Q: What does r2SCAN+rVV10 give for AgOF in #71?
A: The calculated band gap is 0.7 eV.